Simulation summary

Compound	Space group	System	Theory	Remark	Result
tetragonal ZrNiAuSi2	#119	in the unit cell of ZrNiCuSi2	hybrid DFT (HSE06)	-	bulk modulus B0 253 GPa
orthorhombic C2H6Br5SeTa	#36	pressurized to 2 GPa	vdW-DF-cx	-	calculated bandgap 1.78 eV
rhombohedral Ta2V3W	#166	biaxially strained by +1% in the (11-20) plane	DFT (r2SCAN)	-	volume 15.6 Å^3/atom
TiNbRh6Ga4	Cmmm	-	DFT-PBEsol	without LO-TO splitting	highest phonon wavenumber at q = 0 (without LO–TO splitting) 272 cm^-1
monoclinic C6H4FNO	#4	-	DFT (LDA)	-	calculated Eg (direct) 0.412 eV
tetragonal La2Ir4GeSi3	#115	-	TM	doubtful	density of electronic states g(E) within roughly 0.2 eV on either side of the Fermi level 0.581 states/eV per atom
monoclinic BaPd2S4	#11	biaxially strained by +0.8% in the (001) plane	GW (G0W0@PBE)	-	calculated bandgap 1.61 eV
orthorhombic GeSn3TeSe3	#38	-	PET-MAD-S 1.6 (machine-learned potential)	without LO-TO splitting	highest phonon wavenumber at q = 0 (without LO–TO splitting) 167 cm^-1